Computed values

Calculations on Hf2MgNi9 (space group P4/mmm) with r²SCAN yield a formation energy from the elements of -0.34 eV/atom.
Calculations on Ag6GeO8S (space group I41/amd) with r²SCANh yield a formation energy from the elements of -0.86 eV/atom.
With r²SCAN, we obtain for Mg2RuSi2 (space group C2/m) a formation energy from the elements of -0.37 eV/atom.
With GGA-PBEsol, we obtain for CSiTi2 (space group P63/mmc) a formation energy from the elements of -0.88 eV/atom.
With r²SCAN+rVV10, we obtain for CdCsLuTe3 (space group Cmcm) a formation energy from the elements of -1.24 eV/atom.
Calculations on AlOSc3 (space group Pm-3m) with r²SCAN+rVV10 yield a formation energy from the elements of -1.59 eV/atom.
Calculations on Li24Nb7O32Ti (space group Cm) with r²SCAN yield a formation energy from the elements of -2.60 eV/atom.
Calculations on LaSc2Te4 (space group Cmcm) with r²SCAN+rVV10 yield a formation energy from the elements of -1.57 eV/atom.
Calculations on NaSe2Y (space group Pmmn) with r²SCAN yield a formation energy from the elements of -1.96 eV/atom.
Calculations on K3O6RbTe2 (space group P-3) with r²SCAN yield a formation energy from the elements of -1.64 eV/atom.
Calculations on BiInS2 (space group P21/m) with HSE yield a formation energy from the elements of -0.31 eV/atom.
Calculations on Al35As36Sb (space group P-3m1) with r²SCAN yield a formation energy from the elements of -0.29 eV/atom.